First-principles data

We ran rev-vdW-DF2//r2SCAN+rVV10 on the reaction HfCl4 → HfCl3* + Cl* at a full inhibitor layer of 1,3-dimethylimidazol-2-ylidene (bound by IMe → C5H7N2* + ½ H2; 3.8 per nm²) on clean Ru(0001) surface (1.57 nm² cell) (remark: not checked against measurements) and found that its ΔE_rxn (separated reactants → adsorbed products) is 0.90 eV.

When MoOF(ads) → MoO(ads) + F(ads) on the Mo(321) surface is calculated with optB88-vdW//rev-vdW-DF2 (remark: this method puts whole depositions too far uphill), the Δ_rE for separately adsorbed species is -0.49 eV.